compound; symmetry; theory; interband ε2 (3 eV); interband ε2 (5 eV)
WV₃Hf₂; R-3m, #166; r²SCAN; 19; 8.8